DFT results

compound & system & theory & remark & result \\
\hline
a-In–Ga–Zn–O with cation ratio In:Ga:Zn = 2:1:2 & Ga atom (bonded to 4 O; 3.35 Å from the defect) at interstitial H (charge -1; as H on metal; nearest metals Zn at 1.6 Å, Zn at 1.7 Å, Ga at 2.8 Å, Zn at 3.3 Å and Ga at 3.3 Å) & LAK on r2SCAN geometries & such values missed their lab check; a learned potential made the glass; usually not the lowest form at this charge; the sign means little, as η is near 1 & quadrupole coupling C_Q of ⁷¹Ga -12.2 MHz \\
nitrogen substituting for oxygen in amorphous InGaZnO4 with a low density of 4.75 g/cm³ & O site originally coordinated by Ga (1.83 Å) and two In (2.10 and 2.21 Å) & HSE06 & a learned potential made the glass; not checked against measurements, and a related check on crystals missed; one site in one model & reaction energy of filling the O vacancy (negative if favourable) (from ½N2, charge 0 when empty and -1 when filled, Fermi level at the conduction band minimum) 0.95 eV; reaction energy of filling the O vacancy (negative if favourable) (from ½N2, charge +2 when empty and -1 when filled, Fermi level at the conduction band minimum) -0.60 eV \\